First-principles data

ScSe₂ [#2], nanosheet, 3 layers; vdW-DF3-opt2; ionization energy: 6.16 eV